DFT results

Q: What does DFT (PBEsol) give for Li₂CdPb (Fm-3m)?
A: The N(E) within ~0.2 eV of EF is 0.322 states/eV per atom, the mean Fermi speed is 10.60 10⁵ m/s, the polycrystalline shear modulus in the Voigt-Reuss-Hill approximation is 19.09 GPa, the Young's modulus (Voigt–Reuss–Hill average) is 48.96 GPa, the second-order elastic constant C11 is 47.08 GPa and the second-order elastic constant C12 is 32.65 GPa.

Q: What does DFT (PBEsol) give for GeHfO₄ (P2₁/m) (-1.5% uniaxial strain along [100]) (remark: doubtful)?
A: The harmonic average of the effective mass of holes over crystal directions is 5.115 m0.

Q: What does DFT (PBEsol) give for Pb₂NbTiO₆ (P4/mmm) (remark: doubtful: it includes the strain energy of another functional's geometry)?
A: The ΔHf is -2.22 eV atom⁻¹.

Q: What does r2SCAN meta-GGA give for L12 CuNi₃ (remark: doubtful)?
A: The N(E) within ~0.2 eV of EF is 0.893 states/eV per atom, the mean Fermi speed is 3.524 10⁵ m/s and the spin polarisation of the electronic states near the Fermi level is -64.67 %.

Q: What does MS2 give for fluorite-type platinum dialuminide (Fm-3m)?
A: The N(E) within ~0.2 eV of EF is 0.386 states/eV per atom and the mean Fermi speed is 10.10 10⁵ m/s.

Q: What does r2SCAN+rVV10 give for iron (Fm-3m) (spins alternating (001) planes) (remark: doubtful)?
A: The maximum site-projected spin moment is 2.355 Bohr magnetons.
In experiments on Fe (γ (fcc), Fm-3m), the ordered moment is 0.7 μB (for Fe, approximate, metastable γ-Fe at low temperature).

Q: What does DFT (PBEsol) give for LiPt3 (Pm-3m)?
A: The compression modulus is 214 GPa.

Q: What does MACE-MPA-0 (machine-learned potential) give for ScSi₂TaO₈ (I-4)?
A: The min. optical phonon freq. at Γ (imag. as negative) is 175.5 cm-1.

Task: estimate the r2SCAN meta-GGA result for B2 nickel monosilicide (remark: doubtful: it includes the strain energy of another functional's geometry).
Answer: total energy with respect to the P213 structure 128.8 meV per atom

Q: What does DFT (PBEsol) give for ZnGeH₆ (Imma)?
A: The calculated Eg is 0.00 eV.

Q: What does DFT (PBE) give for MnFeCoNi5 (Pmm2) (+2.4% biaxial strain in the (001) plane)?
A: The net spin moment is 1.32 μB/atom.

Task: estimate the DFT (PBE) result for L12 FePd₃ (+0.8% biaxial strain in the (110) plane).
Answer: mean atomic volume 14.8 Å³/atom